Simulation summary

Task: estimate the r2SCAN+rVV10 result for fcc Pt (100) grown on D03 Fe3Al (110), coincidence cell 3.
Answer: work of separation 5.28 J/m2, closest atomic contact across the interface 2.47 Å and work function of Pt minus that of Fe3Al 0.981 eV

Task: estimate the r2SCAN+rVV10 result for hexagonal CdS (11-20) grown on rhombohedral Al2O3 (01-12), coincidence cell 3.
Answer: work of separation 0.995 J/m2, closest atomic contact across the interface 2.27 Å and interfacial dipole shift 0.127 eV

Q: What does r2SCAN+rVV10 give for face-centered cubic Ag (111) grown on hexagonal Ti2AlC (0001)?
A: The work of separation is 3.29 J/m2, the closest atomic contact across the interface is 2.62 Å and the work function of Ag minus that of Ti2AlC is -0.363 eV.

Q: What does r2SCAN+rVV10 give for Cmcm Zr3AlN(001) on Fm-3m Cu(100), fit 3?
A: The work of separation is 3.23 J/m2, the closest atomic contact across the interface is 2.46 Å and the work function of Zr3AlN minus that of Cu is -0.786 eV.

Q: What does r2SCAN+rVV10 give for cubic Y2Ti2O7 (100) grown on tetragonal NaMgAs (001)?
A: The work of separation is 0.740 J/m2, the closest atomic contact across the interface is 2.11 Å and the interfacial dipole shift is 0.933 eV.

Task: estimate the r2SCAN+rVV10 result for R-3c PrAlO3(11-20) on F-43m InAs(110).
Answer: work of separation 0.826 J/m2, closest atomic contact across the interface 2.17 Å and interfacial dipole shift -0.356 eV

Task: estimate the r2SCAN+rVV10 result for face-centered cubic Ag (100) grown on trigonal CaSb2O6 (10-12) (remark: this method failed a lab check: work of separation).
Answer: work of separation 0.968 J/m2

Q: What does r2SCAN+rVV10 give for cubic TiN (100) grown on wurtz-stannite Cu2CdSiS4 (010) (remark: this method failed a lab check: work of separation)?
A: The work of separation is 0.712 J/m2.

Q: What does r2SCAN+rVV10 give for cubic ScS (100) grown on tetragonal Ga2AsP (001) [zincblende (100)] (remark: this method failed a lab check: work of separation)?
A: The work of separation is 0.991 J/m2.

Task: estimate the r2SCAN+rVV10 result for zinc-blende BeTe (110) grown on hexagonal MoSe2 (0001).
Answer: work of separation 0.219 J/m2, closest atomic contact across the interface 3.68 Å and interfacial dipole shift -0.127 eV

Task: estimate the r2SCAN+rVV10 result for cubic SrF2 (111) grown on tetragonal ThOTe (001).
Answer: work of separation 0.222 J/m2, closest atomic contact across the interface 3.17 Å and interfacial dipole shift 0.0147 eV

Task: estimate the r2SCAN+rVV10 result for cubic Nb3Ge (111) grown on rhombohedral CsICl2 (01-12) (remark: this method failed a lab check: work of separation).
Answer: work of separation 2.34 J/m2